DFT results

[DFT-PBEsol] Ca2NiGe2 (C2/m): weighted surface energy γ̄ (Wulff shape) = 0.859 J m-2, area fraction of the dominant facet family in the Wulff shape = 33 %, flatness of the Wulff polyhedron = 1.25, elongation of the equilibrium crystal habit = 1.23, degree of sphericity of the equilibrium crystal habit = 0.90, formation energy of a 5 nm nanoparticle = -0.490 eV atom⁻¹